[PBE0-D3(BJ)//ωB97X-D3(BJ)] gas-phase dissociative electron attachment e⁻ + GaH2Me → GaH2 + CH3⁻ (remark: not checked against measurements): thermodynamic energy threshold E_thr at 0 K = 3.20 eV
[r2SCAN-D4//ωB97X-D3(BJ)] the gas-phase dissociative ionization e⁻ + Nb(NH2)2 → Nb(NH2)⁺ + NH2 + 2 e⁻ (remark: not checked against measurements): thermodynamic energy threshold E_thr at 0 K = 10.57 eV
[r2SCAN-D4//ωB97X-D3(BJ)] gas-phase DEA reaction LaFCl₂ + e⁻ → LaCl₂ + F⁻ (remark: not checked against measurements): thermodynamic energy threshold E_thr at 0 K = 3.44 eV
[r2SCAN-D4//ωB97X-D3(BJ)] gas-phase dissociative ionization e⁻ + Ta(O)Me → TaMe⁺ + O + 2 e⁻ (remark: not checked against measurements): thermodynamic energy threshold E_thr at 0 K = 14.97 eV